* Ca4SiN4 in P21/c, La on Ca's site, site 4e at 0.05 0.08 0.38: r²SCAN with HSE06 band edges charge-state transition level (+/0) referenced to the VBM 2.43 eV, charge-state transition level (+/0) under the CBM 0.03 eV
* AuKSe in #63, N replacing Se: HSE06 charge-state transition level (0/-) referenced to the VBM 1.74 eV, charge-state transition level (0/-) under the CBM 0.99 eV
* Al2GeSe in I-42d, interstitial Ge: HSE06 charge-state transition level (2+/+) referenced to the VBM 0.83 eV, charge-state transition level (2+/+) under the CBM 0.98 eV, charge-state transition level (+/0) referenced to the VBM 1.03 eV, charge-state transition level (+/0) under the CBM 0.78 eV, charge-state transition level (0/2-) referenced to the VBM 1.63 eV, charge-state transition level (0/2-) under the CBM 0.18 eV
* N2SeZr2 in #194, S replacing N: HSE06 charge-state transition level (+/0) referenced to the VBM 1.14 eV, charge-state transition level (+/0) under the CBM 0.01 eV
* Ca5P8 in #12, Si replacing P, lattice site 4i, frac. coords [0.45, 0, 0.34]: DD-RSH-CAM (remark: further charges may be stable) charge-state transition level (+/-) referenced to the VBM 0.17 eV, charge-state transition level (+/-) under the CBM 1.82 eV
* Ca5O6Sr in #12, interstitial H: r²SCAN with HSE06 band edges charge-state transition level (+/-) referenced to the VBM 3.52 eV, charge-state transition level (+/-) under the CBM 1.67 eV
* Bi2DyIO4 in #123, missing I atom: HSE06 (remark: 4f levels left out) charge-state transition level (+/0) referenced to the VBM 2.17 eV, charge-state transition level (+/0) under the CBM 0.00 eV
* BaMgO8Si2Sr2 in #164, Eu replacing Sr: r²SCAN with HSE06 band edges (remark: Its formation energy is below zero at every Fermi level, so either the crystal takes up this defect in bulk, or a competing phase that would limit it isn't listed) charge-state transition level (+/0) referenced to the VBM 2.67 eV, charge-state transition level (+/0) under the CBM 3.99 eV
* Cu2HfSTe2 in #12, Al replacing Hf: HSE06 charge-state transition level (0/-) referenced to the VBM 0.02 eV, charge-state transition level (0/-) under the CBM 0.38 eV
* C6H3N2SBr in #2, missing N atom, lattice site 2i, frac. coords [0.31, 0.73, 0.94]: DD-RSH-CAM charge-state transition level (+/0) referenced to the VBM 0.18 eV, charge-state transition level (+/0) under the CBM 4.29 eV, charge-state transition level (0/-) referenced to the VBM 3.54 eV, charge-state transition level (0/-) under the CBM 0.94 eV
* α-magnesium pyrovanadate in #14, vanadium on the Mg site, 4e Wyckoff site, (x, y, z) = (0.15, 0.12, 0.46): HSE06 charge-state transition level (3+/2+) referenced to the VBM 0.32 eV, charge-state transition level (3+/2+) under the CBM 4.46 eV, charge-state transition level (2+/+) referenced to the VBM 1.68 eV, charge-state transition level (2+/+) under the CBM 3.10 eV, charge-state transition level (+/0) referenced to the VBM 3.56 eV, charge-state transition level (+/0) under the CBM 1.22 eV
* As2GeK2 in #72, Si replacing As: r²SCAN+rVV10 with HSE06 band edges (remark: further charges may be stable) charge-state transition level (0/-) referenced to the VBM 0.95 eV, charge-state transition level (0/-) under the CBM 0.62 eV